Computed values

formula; symmetry; method; result
monoclinic Cd1 Mg4 O6 Zn1; C2/m; r2SCAN meta-GGA; "highest Γ-point phonon frequency of the simulation cell 576.9 cm-1; ΔH_mix relative to Mg2CdO3 (Immm) and Mg2ZnO3 (Immm) 8.287 meV atom⁻¹"
Cu8Se3O; F-43m; HSE06 hybrid DFT; highest Γ-point phonon frequency of the simulation cell 455.1 cm-1
monoclinic ordered RaMg2Se1.5S1.5; C2; HSE06 hybrid DFT; "highest Γ-point phonon frequency of the simulation cell 313.8 cm-1; ΔH_mix relative to RaMg2S3 (Immm) and RaMg2Se3 (Immm) -0.008 meV atom⁻¹"
Ba2Sr3CaO6; C2/m; r²SCAN+D3(BJ); highest Γ-point phonon frequency of the simulation cell 410.2 cm-1